DFT results

Formula & Case & Functional & Remark & Result \\
\hline
amorphous In-Ga-Zn oxide (In:Ga:Zn = 5:1:3) & O atom (neighbours Ga at 1.83 Å (which has 4 O), In at 2.03 Å (5 O), In at 2.15 Å (6 O)), defect-free, quenched sample 3 & r2SCAN ΔSCF & not checked against measurements; a learned potential made the glass & oxygen 1s core-level binding energy minus its mean value in the film without defects -0.17 eV \\
amorphous In-Ga-Zn-O (In:Ga:Zn = 1:1:2) & O atom (neighbours Zn at 1.87 Å (which has 4 O), Zn at 1.92 Å (4 O), In at 2.12 Å (5 O); 3.22 Å from the defect) at an O vacancy (charge +2; the missing O was bonded to 1 In, 1 Ga and 2 Zn; nearest metals Zn at 2.4 Å, Zn at 2.4 Å, Ga at 2.6 Å, Zn at 3.3 Å and Ga at 3.4 Å) & LAK ΔSCF on r2SCAN geometries & not checked against measurements; a learned potential made the glass; includes a lasting rearrangement of the glass; without the cell's charged background, about 0.2 eV higher per unit of positive charge & oxygen 1s core-level binding energy minus its mean value in the film without defects -0.95 eV \\
amorphous Ga-Zn oxide (Ga:Zn = 1:2) & O atom (neighbours Ga at 1.93 Å (which has 4 O), Ga at 1.97 Å (4 O), Zn at 2.05 Å (4 O), Ga at 2.08 Å (4 O); 2.69 Å from the defect) at an O vacancy (charge +2; the missing O was bonded to 2 Ga and 2 Zn; nearest metals Ga at 2.1 Å, Zn at 2.4 Å, Zn at 2.8 Å, Ga at 3.0 Å and Zn at 3.4 Å) & LAK ΔSCF on r2SCAN geometries & not checked against measurements; a learned potential made the glass; includes a lasting rearrangement of the glass; without the cell's charged background, about 0.2 eV higher per unit of positive charge & oxygen 1s core-level binding energy minus its mean value in the film without defects 1.28 eV \\
HfO$_{2}$/SiO$_{2}$ (both amorphous) between (001)-oriented TiN electrodes with O added at an areal density of 1.7 nm⁻² & O atom (bonded to 1 Al at 1.89 Å, 2 Hf at 2.07 to 2.16 Å and 1 Ti at 2.22 Å; bonded to the added Al; 2.1 Å into the amorphous HfO2 from the electrode's outer plane) at Al on N's site (2.3 Å into the amorphous HfO2 from the electrode's outer plane) in a stack & LAK ΔSCF on r2SCAN geometries & atoms' shifts narrowly missed their lab check; one small model of the interface; includes a wider rearrangement of the stack; atoms move off their sites & O 1s core-level shift relative to the same atom in the defect-free structure 1.31 eV \\